Task: estimate the r2SCAN+rVV10 with HSE06 band edges result for Fm-3m Ag(100) on F-43m GaAs(100), fit 2 (remark: this method failed a lab check: a barrier's change between two metals on one substrate).
Answer: Schottky barrier height for electrons 1.04 eV and Schottky barrier height for holes 0.263 eV
In the lab, Ag on GaAs shows a Schottky barrier for electrons of 0.88 eV (300 K, vacuum cleaved, photoresponse) and a Schottky barrier for holes of 0.44 eV (300 K, p-type).

Q: What does r2SCAN+rVV10 with HSE06 band edges give for triclinic HfZrO4 (101) [baddeleyite (-101)] contacted by Mo2C (010) (remark: this method failed a lab check: a barrier's change between two metals on one substrate)?
A: The Schottky barrier height for electrons is 1.25 eV and the Schottky barrier height for holes is 4.12 eV.

Q: What does r2SCAN+rVV10 with HSE06 band edges give for monoclinic Al2O3 (100) contacted by CoAl (110) (remark: this method failed a lab check: a barrier's change between two metals on one substrate)?
A: The Schottky barrier height for electrons is 2.75 eV and the Schottky barrier height for holes is 3.89 eV.

Q: What does r2SCAN+rVV10 with HSE06 band edges give for P63/mmc V2AlC(0001) on Fm-3m BaO(100) (remark: this method failed a lab check: a barrier's change between two metals on one substrate)?
A: The Schottky barrier height for electrons is 0.671 eV and the Schottky barrier height for holes is 2.56 eV.

Task: estimate the r2SCAN+rVV10 with HSE06 band edges result for YF3 (010) contacted by Au (111) (remark: this method failed a lab check: a barrier's change between two metals on one substrate).
Answer: Schottky barrier height for electrons 4.34 eV and Schottky barrier height for holes 5.98 eV

Task: estimate the r2SCAN+rVV10 with HSE06 band edges result for SrMg2Sb2 (0001) contacted by Cu (111), coincidence cell 2 (remark: this method failed a lab check: a barrier's change between two metals on one substrate).
Answer: Schottky barrier height for electrons 0.376 eV and Schottky barrier height for holes 0.919 eV

Task: estimate the r2SCAN+rVV10 with HSE06 band edges result for ScAlO3 (001) contacted by Nb3Te4 (10-10) (remark: this method failed a lab check: a barrier's change between two metals on one substrate).
Answer: Schottky barrier height for electrons 1.92 eV and Schottky barrier height for holes 4.61 eV

Q: What does r2SCAN+rVV10 with HSE06 band edges give for I41/amd YSi2(001) on I-42m Cu2CdSnS4(001) (remark: this method failed a lab check: a barrier's change between two metals on one substrate)?
A: The Schottky barrier height for electrons is 0.105 eV and the Schottky barrier height for holes is 0.965 eV.

Task: estimate the r2SCAN+rVV10 with HSE06 band edges result for AlInN2 (110) [wurtzite (10-10)] contacted by Au (111) (remark: this method failed a lab check: a barrier's change between two metals on one substrate).
Answer: Schottky barrier height for electrons 0.915 eV and Schottky barrier height for holes 1.60 eV

Q: What does r2SCAN with HSE06 band edges give for Ag on InAs (110) (remark: this method failed a lab check: a barrier's change between two contacts on one III–V crystal; this method failed a lab check: a barrier's change between two nitrides or other such compounds on Si or Ge)?
A: The Schottky barrier height for electrons is -0.298 eV and the Schottky barrier height for holes is 0.547 eV.

Task: estimate the r2SCAN+rVV10 with HSE06 band edges result for Fm-3m TbTe(100) on R3m BaTiO3(11-20) (remark: this method failed a lab check: a barrier's change between two metals on one substrate; 4f levels left out).
Answer: Schottky barrier height for electrons 0.208 eV and Schottky barrier height for holes 3.46 eV

Task: estimate the r2SCAN+rVV10 with HSE06 band edges result for P-31c Ti6O(0001) on P-3m1 Ba5Ta4O15(0001) (remark: this method failed a lab check: a barrier's change between two metals on one substrate).
Answer: Schottky barrier height for electrons 0.432 eV and Schottky barrier height for holes 3.92 eV